Computed values

bare GaN(10-10), surface N atom (bonded to 3 Ga, and to Al of the adsorbate; 0.1 Å above the adsorbate-free surface's top heavy atom) beside intact adsorbed AlEt3, coverage 1.01 per nm²
functional: HSE06 ΔSCF on r2SCAN+rVV10 geometries
remark: its lab check passed, but had no case like this; at best metastable, as a reacted form is lower
BE(N 1s) relative to E_vac of the surface prior to adsorption (single-line experimental calibration): 402.05 eV
N 1s core-level shift with respect to the substrate line: 0.26 eV

amorphous Si3N4 with NH2 and NH surface densities of 4.3 and 4.3 nm⁻², respectively, surface N atom (bonded to H and Si, and to C of the adsorbate; donating an H bond to N; 0.6 Å below the adsorbate-free surface's top heavy atom) beside reacted 2,2,6,6-tetramethyl-3,5-heptanedione (enol) (inserted into a surface Si-N bond), adsorbed at a surface density of 0.43 × 10¹⁴ per cm²
functional: HSE06 ΔSCF on r2SCAN+rVV10 geometries
remark: its lab check passed, but had no case like this; one small patch, and a learned potential made the glass; the surface is metastable, as it has a lower form; other products may be lower
BE(N 1s) relative to E_vac of the surface prior to adsorption (single-line experimental calibration): 401.63 eV
N 1s core-level shift with respect to the substrate line: 0.55 eV